Simulation summary

[r2SCAN+rVV10] freestanding (010)-oriented HfO2 thin film 8 cation layers thick, cut from the ferroelectric orthorhombic Pca2_1 phase, polar axis c, with 2 × (O replaced by 2 F) on each face per 26 Å² cell (remark: not checked against measurements; the k-mesh can miss a band edge): Eea relative to the bulk conduction-band edge (mean of both sides) = 2.74 eV
[HSE06 on r2SCAN+rVV10 geometries] a free-standing (100) film of 5 cation layers cut from non-polar orthorhombic (Pbcn) ZrO2, indexed on a 5.0 × 5.6 × 5.2 Å cell, bare (remark: not checked against measurements; the Pbcn crystal isn't quite a minimum; it may have no barrier to the lower form; only metastable; the k-mesh can miss a band edge): Eea relative to the bulk conduction-band edge (mean of both sides) = 2.42 eV